First-principles data

Within HSE06 with spin–orbit coupling, holes in CaO5Ti2 in Pbam is found to have a Seebeck coefficient (1e+18 cm⁻³ doping, 600 K) of 810 uV/K, a Seebeck coefficient (1e+19 cm⁻³ doping, 600 K) of 612 uV/K, a Seebeck coefficient (1e+20 cm⁻³ doping, 600 K) of 414 uV/K and a Seebeck coefficient (1e+21 cm⁻³ doping, 600 K) of 220 uV/K.